| formula | space group | system | method | remark | result |
|---|---|---|---|---|---|
| elementary step CH3CHO* → CH3CO* + H* at the Al/Rh-terminated (110) surface of RhAl | - | - | rev-vdW-DF2 | not checked against measurements | reaction energy (each species adsorbed separately) -0.46 eV |
| AlEt3 adsorbed on 4H-SiC(0001), with one H on each top Si atom | - | coverage 1.02 per nm², intact | r2SCAN+rVV10 | - | deformation energy of the surface 0.00 eV; deformation energy of the adsorbate 0.02 eV; interaction energy of the deformed adsorbate and surface -0.56 eV; nonlocal dispersion term of the adsorption energy -0.43 eV |
| V_O–N complex near the a-HfO2/a-In3GaZn2O8 interface | - | 0.5 Å into the amorphous In3GaZn2O8 from interface 2 | HSE06 | one site in one model | net spin moment (charge state -1) 0.00 μB; length of the N atom's shortest bond, to Zn (charge state -1) 1.944 Å; intrinsic atomic orbital (IAO) charge of the N atom (charge state -1) -1.14 e |
| HCN adsorbate on the clean (111) surface of copper | - | coverage 1.14 per nm², intact | rev-vdW-DF2 | the same calculation in r2SCAN+rVV10 missed its lab check | adsorption energy (negative if bound) -0.34 eV |
| Al1 Re2 | I4/mmm | 0.2 at.% excess Al | PBEsol + dilute-defect thermodynamics | the same calculation in r2SCAN missed its lab check on diffusion in compounds; the path's top is no true saddle, so the barrier is a little low | effective activation energy at 300 °C of diffusion by the Re vacancy, formation plus migration (in the basal plane) 4.31 eV |
| bare Ru(0001) | - | Hf atom (in C10H10ClHf; bonded to 10 C and Cl, and to 3 Ru of the surface) of reacted HfCp2Cl2 (split into C10H10ClHf (on Ru) and Cl (on Ru)), coverage 0.99 per nm² | PBEsol ΔSCF on r2SCAN+rVV10 geometries | not checked against measurements; other products may be lower; less sure for a transition metal in a compound | core-level Hf 4f7/2 binding-energy shift (relative to Hf bonded to 2 Cl and 10 C in gaseous HfCp2Cl2, after adding the adsorbate-free surface's work function) -1.29 eV |
| gaseous WOF | - | - | r2SCAN-D4//PBE0-D3(BJ) | - | energy of the broken-symmetry doublet relative to the quartet 33.1 kJ/mol |
| diamond cubic Si | - | S-Sn pair (S_Si–Sn_Si), net spin 0 μB at charge +2 and 1 μB at charge +1 | HISS | - | mass-weighted displacement ΔQ between the charge states (+2/+1) 0.64 amu^½ Å; largest displacement of an atom between the charge states (+2/+1) 0.04 Å |
| gas-phase dissociative ionization e⁻ + GeH2(OMe) → GeH(OMe) + H⁺ + 2 e⁻ | - | - | PBE0-D3(BJ)//ωB97X-D3(BJ) | not checked against measurements | thermochemical threshold energy at 0 K 15.41 eV |
| isolated neutral Mg–Lu atom pair | - | lowest electronic state found, relative to the separate atoms | scalar-relativistic r2SCAN | not checked against measurements | interaction energy (0.25 Å apart) 8132.4 eV; interaction energy (0.3 Å apart) 5183.4 eV; interaction energy (0.35 Å apart) 3431.6 eV; interaction energy (0.4 Å apart) 2370.4 eV; interaction energy (0.45 Å apart) 1691.5 eV; interaction energy (0.5 Å apart) 1230.3 eV |
| amorphous SiO2 with a surface OH density of 4.1 nm⁻² | - | etch step (*O)2SiF2 + HCOOH(g) → (*O)SiF2(OCHO) + *OH (HCOOH breaking the Si-O back bond; once the site has reacted with 1 HF), at the Si that starts bonded to F at 1.57, F at 1.58, O at 1.60 and O at 1.61 Å, whose 1.61 Å bond breaks, 1.45 nm² cell | rev-vdW-DF2//r2SCAN+rVV10 | r2SCAN+rVV10 missed its lab check on barriers; one patch of a glass that a learned potential made; one site of one small amorphous model; the surface is metastable, as it has a lower form | activation barrier (from the adsorbed state) 0.89 eV; transition-state energy (relative to the separated reactants) 0.23 eV; reverse barrier 0.09 eV |
| one Fe atom on a free-standing h-BN sheet, one layer thick, with a 21.8° grain boundary built from 5-7 dislocation cores with B-B bonds | - | - | RPBE on r2SCAN+rVV10 geometries | the same calculation in r2SCAN+rVV10 missed its lab check | binding energy (at its deepest site, against the free atom, positive if bound) 0.68 eV; energy relative to the free atom (at the transition state for passing through) 0.82 eV; energy relative to an adatom on the pristine sheet (at its deepest site) -0.83 eV; energy relative to an adatom on the pristine sheet (at the transition state for passing through) 0.67 eV |
| gas-phase dissociative ionization e⁻ + EtCOOH → CH3CH2CO + OH⁺ + 2 e⁻ | - | parent molecule: propionic acid | PBE0-D3(BJ)//ωB97X-D3(BJ) | - | thermochemical threshold energy at 0 K 17.57 eV |
| gas-phase dissociative ionization e⁻ + MoCpBr → MoBr⁺ + Cp + 2 e⁻ | - | - | CCSD(T)//ωB97X-D3(BJ) | not checked against measurements | thermochemical threshold energy at 0 K 12.09 eV |
| β-Si3N4 | P63/m | Ga dopant on a Si site (Ga_Si), charge 0, spin 1/2, about Cs symmetry, nucleus: Si with 4 N at 1.72 to 1.74 Å, 4.22 Å from the atom with the most spin, mean of 2 alike | DD-PBE0 on HSE06 geometries | - | net spin on the atom (in its Voronoi cell) 0.000 electrons |
| ZrO2 in the tetragonal P42/nmc structure with Sc replacing 12.5% of the cations and F replacing 6.25% of the anions | - | stress-free, one quasi-random Zr28Sc4O60F4 cell | r2SCAN | the same calculation in r2SCAN+rVV10 missed its lab check; the tetragonal cell is distorted, and is tetragonal only on average | mean static permittivity (at fixed strain) 36.7; lowest principal static permittivity (at fixed strain) 19.3; middle principal static permittivity (at fixed strain) 38.4; highest principal static permittivity (at fixed strain) 52.5 |
| reaction MoO2(OH)-OMoO2OH + CH3COOH (aq, Mo-O cleavage, MoO3 cluster model) | - | 3 further explicit waters, etchant at 1 mol/L, a path on which the metal first binds the new group | r2SCAN-D4/SMD//B3LYP-D4 | this method missed its lab check; rough, as its top isn't a saddle; B3LYP-D4 and ωB97M-V disagree, so the saddle may be misplaced; the metal has fewer neighbors than in many solids, so may react far more easily than its film; the metal may hold too few waters; ωB97M-V's barriers on metals are below measured ones; forms with a further bridge, which can be much lower, were left out | Gibbs energy barrier at 25 °C (largest rise from the reactants or any minimum reached first) 45.7 kJ/mol; log10 of the Eyring rate per bond in s⁻¹ (25 °C, 1 mol/L of etchant) 4.8 |
| transition state of the gas-phase reaction Al(CH3CH(CH3)O)(CH3)2 + B(OH)(OSiH3)2 → Al(OB(OSiH3)2)(CH3CH(CH3)O)(CH3) + CH4 | - | singlet path; second reactant: a molecular model of boron's hydroxyl; surface modeled: silica | ωB97X-D3(BJ) | - | Al-C distance (breaking bond) 2.11 Å; Al-C Mayer bond order (breaking bond) 0.73; H-O distance (breaking bond) 1.17 Å; H-O Mayer bond order (breaking bond) 0.42; Al-O distance (forming bond) 1.88 Å; Al-O Mayer bond order (forming bond) 0.62 |
| Zr(NEtMe)4 adsorbed on amorphous Al2O3 with 7.2 F per nm² | - | coverage 0.45 per nm², intact | r2SCAN+rVV10 | one small patch, and a learned potential made the glass; the surface is metastable, as it has a lower form | net Bader charge on the adsorbate 0.09 e; vacuum level shift on adsorption -1.35 eV |
| gaseous MoFCl⁻ | - | sextet, anion of: chlorofluoromolybdenum | B2GP-PLYP-D3(BJ)//ωB97X-D3(BJ) | - | electronic energy of the quartet relative to the sextet 0.64 eV |
| Ga3 Lu1 | Pm-3m | - | LAK | not checked against measurements | product ρλ of resistivity and mean free path (constant mean free path) 9.22 ×10⁻¹⁶ Ω m² |
| Ir1 Sn2 | Fm-3m | - | r2SCAN + Boltzmann transport with electron-phonon scattering | this method missed its lab check on Hall coefficients for a constant mean free path | ordinary weak-field Hall coefficient at 295 K (negative if electron-like) 2.75 ×10⁻¹⁰ m³/C; phonon-limited Hall mobility at 295 K 19 cm²/(V s) |
| gaseous OsO2F | - | name: fluorodioxoosmium | ωB97M-V without VV10//ωB97X-D3(BJ) | - | dipole moment 0.24 D |
| interstitial H in amorphous In-Ga-Zn oxide (In:Ga:Zn = 2:1:1) | - | mean over samples | HISS | a learned potential made the glass; the activation energy is too high, to judge by measurements | long-range migration barrier from the deepest site (charge +1) 1.47 eV |